Calculated properties

SnP (I4mm, no. 107), (110) surface plane, 8.1-Å-thick slab by GGA-PBEsol -> average nearest-neighbor distance 2.624 Å, slab thickness between the outermost nuclei 5.489 Å, shortest nearest-neighbor distance 2.620 Å
B2 NiAl (Pm-3m), (110) surface, 10.1 Å film by GGA-PBEsol -> average nearest-neighbor distance 2.442 Å, slab thickness between the outermost nuclei 8.264 Å, shortest nearest-neighbor distance 2.392 Å
Ta2NbSi6 (C222, no. 21), (001) surface plane, 13.1-Å-thick slab by GGA-PBEsol -> average nearest-neighbor distance 2.573 Å, slab thickness between the outermost nuclei 11.10 Å, shortest nearest-neighbor distance 2.527 Å
AlAs, (110) surface plane, 12.2-Å-thick slab by GGA-PBE -> average nearest-neighbor distance 2.464 Å, slab thickness between the outermost nuclei 10.60 Å, shortest nearest-neighbor distance 2.446 Å
Ni3S2 (R32, no. 155), (0001) surface plane, 9.3-Å-thick slab by GGA-PBEsol -> average nearest-neighbor distance 2.193 Å, slab thickness between the outermost nuclei 8.200 Å, shortest nearest-neighbor distance 2.152 Å
trigonal Li2ZrF6, (10-10) surface plane, 17.2-Å-thick slab by GGA-PBEsol -> average nearest-neighbor distance 1.981 Å, slab thickness between the outermost nuclei 15.81 Å, shortest nearest-neighbor distance 1.873 Å
ScInAl2N4 (Imma, no. 74), (110) surface plane, 10.8-Å-thick slab by GGA-PBEsol -> average nearest-neighbor distance 2.080 Å, slab thickness between the outermost nuclei 8.991 Å, shortest nearest-neighbor distance 1.968 Å
BiBr3 (C2/m, no. 12), 2D form, 1 layer thick by PBE+D3(BJ) -> average nearest-neighbor distance 2.889 Å, thickness t measured between outermost atomic centres 3.357 Å, unit-cell edge length a 7.149 Å